amorphous multicomponent oxide with In, Ga and Zn cations in a mole ratio of 2:1:1, In atom (bonded to 6 O at 2.06 to 2.61 Å), defect-free, quenched sample 3 by r²SCAN with semicore states (remark: such values missed their lab check, which had only other elements; a learned potential made the glass) → ¹¹⁵In quadrupole coupling C_Q (eQV_zz/h) 336 MHz
HBr/Si(111):Cl, with each top-layer Si bonded to a single Cl, coverage 0.87 per nm², intact by rev-vdW-DF2//r²SCAN+rVV10 (remark: not checked against measurements) → E_ads (negative for stable adsorption) -0.14 eV
amorphous organosilicate dielectric (SiCOH) averaging 0.33 methyl groups per silicon atom (simulated as Si30C10O55H30), one H2O molecule, at one cell's bottleneck, centred 0.85 Å from the nearest atom of the undisturbed glass, closest contact H to O 1.95 Å by transition-state theory on r²SCAN+rVV10 (remark: not checked against measurements; the glass is a bond-switching model; may hold only below about 10^4 Pa; a lower path may be missing; uncertain by an order of magnitude or more; a real film may be far more permeable) → base-10 logarithm of the gas permeability of that cell in mol/(m·s·Pa) at 25 °C in the dilute limit -15.4
ZnS [P63mc], slip by 1/3[2-1-10] on (0001), in the shuffle set by HSE06 on r²SCAN geometries (remark: not checked against measurements) → unstable stacking energy, atoms relaxed laterally as well as along the fault normal 855 mJ/m²
4H-SiC [P6_3mc], silicon self-interstitial, 4H polytype, charge -1, spin 1/2, about C1 symmetry, nucleus: Si with 2 C at 1.84 to 1.87 Å and 4 Si at 2.04 to 2.55 Å, part of the defect, 2.04 Å from the atom with the most spin by r²SCAN on HSE06 geometries (remark: this charge is never the stable one) → Voronoi atomic spin population ρ 0.020 electrons
single interstitial Cu atom in a-Ge2As3Se5, charge -1, Fermi level at mid-gap, mean over cells' lowest sites by HSE06 on r²SCAN geometries (remark: not checked against measurements; a learned potential made the glass; the guest binds to a flaw of the glass in some cells; the glass settled further in some cells) → incorporation energy relative to an isolated Cu atom -2.63 eV
3-layer stack of InSe in AbbA CaaC AbbA stacking, sites lettered from the bottom, anions in capitals, doped by two symmetric gates, carriers at 300 K, atoms held fixed by r²SCAN+rVV10 (remark: not checked against measurements) → fraction of the added charge held by layer 1 from the bottom with the stack doped to 0.3×10¹³ holes per cm² 0.26, fraction of the added charge held by layer 2 from the bottom with the stack doped to 0.3×10¹³ holes per cm² 0.49, fraction of the added charge held by layer 3 from the bottom with the stack doped to 0.3×10¹³ holes per cm² 0.26, carrier fraction in layer 1 (counted from the bottom) at 0.3×10¹³ cm⁻² electron doping 0.31, carrier fraction in layer 2 (counted from the bottom) at 0.3×10¹³ cm⁻² electron doping 0.38, carrier fraction in layer 3 (counted from the bottom) at 0.3×10¹³ cm⁻² electron doping 0.31
amorphous In2O3, In atom (bonded to 6 O at 2.09 to 2.36 Å), defect-free, quenched sample 1 by HSE06 on r²SCAN geometries (remark: such values missed their lab check, which had only other elements; a learned potential made the glass; the sign means little, as η is near 1) → ¹¹⁵In quadrupole coupling C_Q (eQV_zz/h) -166 MHz
gaseous AlHCl2⁻, doublet, anion of: dichlorohydridoaluminium by ωB97X-D3(BJ) → Al partial atomic charge (Hirshfeld) 0.00 e, H partial atomic charge (Hirshfeld) -0.22 e, q_Hirshfeld per Cl atom -0.39 e, net Hirshfeld spin population at the Al site 0.78, net Hirshfeld spin population at the H site 0.08, Hirshfeld spin density on each chlorine atom 0.07
amorphous multicomponent oxide with In, Ga and Zn cations in a mole ratio of 1:1:2, In atom (bonded to 7 O at 2.12 to 2.52 Å), defect-free, quenched sample 5 by DFT-r2SCAN (remark: such values missed their lab check, which had only other elements; a learned potential made the glass) → ¹¹⁵In quadrupole coupling C_Q (eQV_zz/h) -115 MHz, asymmetry ηQ of the quadrupole coupling tensor 0.67
SiClI3 adsorbed on the Si-terminated TaSi2(10-12) surface by r²SCAN+rVV10//rev-vdW-DF2 (remark: the same calculation in rev-vdW-DF2 missed its lab check) → adsorption energy (negative values indicate binding) -0.70 eV, formation energy ΔEf with respect to gaseous HCl, SiH4, HI and H2 -3.55 eV
an isolated pair of neutral Zn and Y atoms, lowest electronic state found, head-on collision, by centre-of-mass energy by scalar-relativistic Hartree-Fock (remark: not checked against measurements) → distance of closest approach r0 at E = 1 eV 2.503 Å, distance of closest approach r0 at E = 3 eV 2.107 Å, distance of closest approach r0 at E = 10 eV 1.712 Å, distance of closest approach r0 at E = 30 eV 1.379 Å, distance of closest approach r0 at E = 100 eV 1.063 Å, distance of closest approach r0 at E = 300 eV 0.819 Å
W at the Σ3 CSL twist boundary on the (110) plane of bcc Mo, substituting for Mo, 2.37 solute atoms per nm² by r²SCAN + Landauer transport (remark: this method missed its lab check on pure metals' clean boundaries; the solute hardly binds there; the solute's site lies off the boundary plane; may not be converged) → segregation-induced change in GB specific resistance 0.006 fΩ m², resistance-area product 0.766 fΩ m², ⟨R⟩, average electron reflection probability 47.0 %, Landauer conductance per unit area 0.6135 ×10¹⁵ S/m²
RhAl [Pm-3m], rhodium–aluminum divacancy by DFT-r2SCAN (remark: this method missed its lab check on diffusion in compounds) → effective E_f of the defect in stoichiometric material at 300 °C 1.90 eV
gas-phase silyl group transfer between AlH(CH3)2 and SiH4 producing AlH(SiH3)(CH3) and CH4 by transition-state theory with Eckart tunneling on ωB97M-V//ωB97X-D3(BJ) (remark: not checked against measurements) → log₁₀ reaction probability per collision (100 °C, high-pressure limit) -22.5, log₁₀ reaction probability per collision (200 °C, high-pressure limit) -18.6, log₁₀ reaction probability per collision (300 °C, high-pressure limit) -16.0, log₁₀ reaction probability per collision (400 °C, high-pressure limit) -14.1
monoclinic HfO2, barium incorporated on the hafnium sublattice, charge -2, atom: Hf with 7 O at 2.01 to 2.36 Å, 3.4 Å from the defect by DFT-r2SCAN → QTAIM atomic charge of Hf in the ground state 2.61 e, change in Hf Bader charge relative to the perfect crystal -0.04 e